At the r2SCAN level, ZnPb₃S₄ in C2/m, No. 12 (remark: doubtful: it relaxed to a cell whose proportions differ from the given one's by over 8%) shows a transverse elastic wave velocity in the polycrystal of 1.615 km s⁻¹ and a Debye temperature from elastic constants of 180.5 K.
At the mBEEF level, Ga₃AlN₃As in Pm, No. 6 (+2.4% isotropic strain within the (001) plane) shows a N(E) within ~0.2 eV of EF of 0.031 states/eV per atom.
According to BLYP, K₂PdSe₂ in Cmc2₁, No. 36 (remark: doubtful) has a hole conductivity effective mass (directional harmonic mean) of 1.651 m_e.
At the r²SCAN+rVV10 level, TaRhCo₄ in F4̄3m, No. 216 shows a formation energy per atom of -0.19 eV/atom.
At the HSE06 level, Sr₄SbBiO in I4mm, No. 107 shows a theoretical smallest valence-to-conduction band gap at the same k-point of 1.673 eV, a hole conductivity effective mass (directional harmonic mean) of 0.266 m_e, a GH of 27.33 GPa, a Young's modulus (Voigt–Reuss–Hill average) of 66.41 GPa, a C11 of 84.07 GPa and a C12 of 22.57 GPa.
According to LDA (VWN)+SOC, ZnMoPt₆ in P4/mmm, No. 123 has a N(E) within ~0.2 eV of EF of 0.657 states/eV per atom.
According to SevenNet-0+D3(BJ) (machine-learned potential), InScGe2O7 in C2 has a V/N of 12.9 Å³/atom.
According to LDA, CoNi₃Pt₂ in P3m1, No. 156 has a N(E) within ~0.2 eV of EF of 1.520 states/eV per atom, a spin polarisation in the vicinity of the Fermi level of -60.92 % and a maximum atom-resolved spin moment of 1.716 Bohr magnetons.
According to r2SCAN, CsRb2TcO4 in I-4 has a lowest ω_opt(Γ) (< 0 if imaginary) of 47.32 cm⁻¹.
At the AM05 level, Au2In in I4/mmm shows a V/N of 18.7 Å³/atom.
According to HISS+SOC, Rb5InC2O6F2 in Pm has a theoretical smallest valence-to-conduction band gap at the same k-point of 4.928 eV and a hole conductivity effective mass (directional harmonic mean) of 2.287 m_e.
According to LDA, Cd₄Pb₂Se₅Te in P3m1, No. 156 (at 0.5 GPa) (remark: doubtful: the gap is so narrow that the bands may be crossed or inverted) has a theoretical smallest valence-to-conduction band gap at the same k-point of 0.058 eV.